Mg<sub>2</sub>TiGeO<sub>6</sub> (R3) by HSEsol => calculated largest E<sub>g</sub> near the Fermi energy 4.985 eV, calculated HOMO-LUMO gap 4.985 eV